{"formula": "Pt2Co2SiGe", "sg": "P4mm, no. 99", "xc": "HSE06 hybrid DFT", "remark": "doubtful: the cell isn't fully relaxed", "enthalpy of formation [eV per atom]": -0.43}